Simulation summary

compound & space group & system & functional & remark & result & measured \\
\hline
gas-phase dissociation TaCl5(NCMe) → TaCl4(NCMe) + Cl & - & NCMe: acetonitrile & B2GP-PLYP-D3(BJ)//ωB97X-D3(BJ) & not checked against measurements & BDE at 0 K 3.70 eV & - \\
Lu-doped layered hexagonal GaN (8.33% of cation sites, layers held flat) & - & clamped to the wurtzite phase's (0001) plane at -3% biaxial strain, one quasi-random Ga44Lu4N48 cell & r2SCAN+rVV10 & - & average volume per cation 24.86 Å³; lattice parameter ratio c/a 1.882; average in-plane stress (positive = tensile, negative = compressive) -15.5 GPa & - \\
amorphous phase of In-Ga-Zn-O with 1:3:6 cation stoichiometry & - & O atom (bonded to 2 Ga and 1 Zn; 3.12 Å from the defect) at an O vacancy (charge +2; the missing O was bonded to 1 Ga and 2 Zn; nearest metals Zn at 1.9 Å, Ga at 2.4 Å, Zn at 2.5 Å, Ga at 2.8 Å and Zn at 3.6 Å) & LAK on r2SCAN geometries & such values missed their lab check; a learned potential made the glass & ¹⁷O C_Q 4.59 MHz & - \\
bare ruthenium(0001) & - & reaction Ti(NMe2)4 → C8H23N4Ti* + H* (by C-H scission; Ti(NMe2)4 = tetrakis(dimethylamido)titanium) at a full inhibitor layer of bis(dimethylamino)dimethylsilane (bound by SiMe2(NMe2)2 → SiC6H17N2* + ½ H2; 1.9 per nm²), 1.57 nm² cell & rev-vdW-DF2//r2SCAN+rVV10 & not checked against measurements; the inhibitors move aside, over an unknown barrier & transition-state level, with the zero of energy at the separated reactants 0.85 eV; activation energy E_a referenced to the adsorbed state 1.39 eV; change in transition-state energy on inhibition, inhibited minus uninhibited, most favourable site on each surface 3.50 eV; ΔE, separated reactants → adsorbed products 0.45 eV & - \\
Ba-substituted polar orthorhombic HfO2 with Ba on 3.12% of cation sites and 1.56% of the O sites vacant to compensate it & - & (111) film at +1% biaxial strain, one quasi-random Hf31BaO63 cell & r2SCAN & not checked against measurements & lattice constant a 5.293 Å; b 5.054 Å; c lattice parameter 5.101 Å & - \\
β-Si3N4(0001) with 6.0 NH2 and 6.0 NH per nm² & - & reaction N-MoCl4* + NH3 → N-MoCl3(NH2)* + HCl (co-reactant's ligand exchange; following N-H* + MoCl5 → N-MoCl4* + HCl; the grafted Mo is bonded to one N of the surface; one surface proton has also moved), 1.50 nm² cell & transition-state theory on HSE06-D3(BJ)//r2SCAN+rVV10 & r2SCAN+rVV10 missed its lab check on barriers; the products lie above the transition state & log10 of the rate constant in s⁻¹ from the adsorbed state at 300 °C 3.0; log10 of the rate constant in s⁻¹ from the adsorbed state at 400 °C 4.6 & - \\
α-PdCl2, (110) surface & - & reaction Pd(CO)* + CO(g) → Pd(CO)2* at a top Pd atom (originally bonded to 4 Cl), 1.55 nm² cell & RPBE//r2SCAN+rVV10 & not checked against measurements; a state may be metastable & ΔE of ligand uptake -0.10 eV & - \\
GaSb & F-43m & Lomer edge dislocation, Burgers vector 1/2⟨110⟩, line along ⟨110⟩, glide plane (001), core structure: 5/7 ring, dipole array with cores 22 Å apart & r2SCAN & not checked against measurements; the cell has little or no gap, so it may not be converged; the crystal between the cell's cores is strongly sheared & minimum Ga-Sb bond length in the Sb core 2.56 Å; length of the most extended gallium–antimony bond at the antimony core 2.89 Å; d(Sb-Sb) at the Sb core 2.87 Å & - \\
O segregant at the Ti-terminated Rh(111)/TiN(111) coincidence interface & - & one solute atom per 1.00 nm², matched at 16:13 surface cells, rotated by 13.9°, TiN strained by -0.4% and -0.4% & r2SCAN & not checked against measurements; an idealized interface, with no sites tried inside the TiN; the conductor would break within itself first & free-surface segregation energy from an interstitial site in bulk Rh (negative if bound), solute on the TiN fracture surface -6.62 eV & - \\
wurtzite ZnO with 8.33% Ca on the cation sublattice & - & (0001) film at +1% biaxial strain, one quasi-random Zn44Ca4O48 cell, single domain & PBEsol & not checked against measurements & e33 1.56 C/m²; e31 -0.55 C/m²; e15 -0.42 C/m²; e31,f -1.52 C/m² & - \\
CH* on Ir(211) & - & - & rev-vdW-DF2 & this method missed its lab check & formation energy ΔE_f with respect to gaseous CH4 and H2 0.45 eV & - \\
amorphous-phase HfSiO4 & - & reaction Si-O + H2O → Si-OH + H-O of one molecule with one Si-O bond, at one 1.59 Å bond picked for a low transition state, with the attacked Si bonded to 4 O, and the leaving O to 1 Si and 1 Hf at an angle of 117° to the bond & r2SCAN+rVV10 & this method missed its lab check on reaction energies; a learned potential made the glass; other bonds change too; the search is unsure in glasses with a metal; the attacked bond doesn't fully break & reaction energy ΔE referenced to the isolated molecule and the bare glass, negative if favorable -0.48 eV & - \\
slab model of the orthorhombic Pca21 HfO2 (111) surface (free-standing, 5 cation layers) & - & polar axis c, with 3 NH3 taken up on each face per 45 Å² cell & one-shot HSE06 on r2SCAN+rVV10 orbitals and geometries & not checked against measurements; the lowest empty level may be a vacuum state; sensitive to the arrangement of H; the k-mesh can miss a band edge & EA of the positively polarized surface 0.66 eV; electron affinity of the negative polar surface 2.25 eV; computed energy gap (counting any surface states) 2.89 eV & - \\
amorphous indium gallium zinc oxide (In:Ga:Zn = 5:1:6 in atomic ratio) with interstitial chlorine & - & mean over sites, Fermi level at the conduction band minimum, against ½Cl2 & HSE06 & a learned potential made the glass; not checked against measurements & formation energy in charge state -1 -0.44 eV & - \\
PtAl2 & Fm-3m & Pt on Al's site paired with one Al vacancy & PBEsol + transition-state theory with r2SCAN vibrations & the same calculation in r2SCAN missed its lab check on diffusion in compounds; its lowest form is 2 × Al vacancy plus Pt interstitial; a lower path may exist & log10(D_defect / cm² s⁻¹) at 300 °C -15.2 & - \\
H-covered Si(001)-2×1, with one C atom just under the site & - & reaction H* + H* → H2(g) (recombinative desorption) at the two atoms of one dimer (Si-H and Si-H), 2.36 nm² cell & HSE06-D3(BJ)//r2SCAN+rVV10 & r2SCAN+rVV10 missed its lab check on barriers & E_act 2.62 eV; barrier for the back reaction of the adsorbed products 0.44 eV & - \\
zinc blende CdS & F-43m & F replacing S & HSE06 + a hydrogenic model with r2SCAN's band mass & not converged with the cell's size; this method missed its lab check & (0/+) CTL above the VBM 2.08 eV; (0/+) CTL below the CBM 0.03 eV & CdS (P63mc): defect level below the conduction band = 35.1 meV (for F, donor, S site), defect level below the conduction band = 35 meV, or 0.035 eV (for F, donor, S site) \\
P21/c HfO2 with 6.25% of the cations replaced by Ca and 6.25% by Mo & - & stress-free, one quasi-random Hf28Ca2Mo2O64 cell & r2SCAN+rVV10 & not checked against measurements & average high-frequency dielectric constant ε_∞ 4.82 & - \\
bare copper(111) & - & reaction AcOH → C2H3O2* + H* (by C-H scission; AcOH = acetic acid), 0.88 nm² cell & rev-vdW-DF2//r2SCAN+rVV10 & not checked against measurements & ΔE, separated reactants → adsorbed products 0.23 eV & - \\
amorphous In-Ga-Zn oxide (In:Ga:Zn = 4:1:1) & - & O vacancy (charge +1; the missing O was bonded to 3 In and 1 Zn; nearest metals In at 2.2 Å, In at 2.3 Å, Zn at 2.6 Å, In at 2.6 Å and Ga at 3.3 Å) & HSE06 on r2SCAN geometries & not checked against measurements; a learned potential made the glass; it may ionize in a larger cell; this form is never the stable one in HSE06 & In, Ga and H hyperfine-induced ESR width (SD of the full spectrum about its centre) 258.1 mT; standard deviation of the full EPR spectrum due to In, Ga and H hyperfine splittings excluding the largest-contributing nucleus 88.2 mT; spin delocalization (participation ratio, fraction of the ~170-atom cell) 0.073 & - \\
monoclinic HfO2(001) between TaC(001) electrodes & - & Hf atom (bonded to 4 O at 1.88 to 2.28 Å and 1 Ta at 3.08 Å; 3.0 Å into the monoclinic HfO2(001) from the electrode's outer plane) in a stack & r2SCAN ΔSCF & atoms' shifts narrowly missed their lab check; one small model of the interface; the oxide's binding energies are probably too high & offset of the solid's Fermi-referenced Hf 4f binding energy from the vacuum-referenced Hf 4f ionization energy of gaseous HfF4 -9.22 eV & - \\
aqueous conversion of [Hg(NH2OH)(H2O)5]²⁺ (distorted octahedral, singlet, ligand bound by 1 amine N, protonated at O on N) to [Hg(NH2OH)(H2O)4]²⁺ (trigonal bipyramidal, singlet, ligand bound by 1 amine N, protonated at O on N) & - & balanced by liquid water; ligand, in any protonation state: hydroxylamine & r2SCAN-D4/SMD//B3LYP-D4 with no outer waters & not checked against measurements & standard Gibbs free energy change at 25 °C 10.5 kJ mol⁻¹ & - \\
rutile TiO2 with 1 C for Ti in 8 formula units & - & stress-free, space group Cm, the ideal rutile cell's axes a ≤ b & PBEsol & the same calculation in PBEsol on the r2SCAN+rVV10 structure missed its lab check & ε_∞ along a 5.84; high-frequency dielectric constant along b 6.02; high-frequency dielectric constant along c 7.34 & - \\
elementary step CH3CHCH2* → CH3CHCH* + H* at the Al/Sc-terminated (111) surface of Al3Sc & - & - & r2SCAN+rVV10//rev-vdW-DF2 & the same calculation in rev-vdW-DF2 missed its lab check & activation energy (E_a) relative to the adsorbed reactant state 0.97 eV; transition-state energy referenced to the vapor-phase reactant -0.03 eV & - \\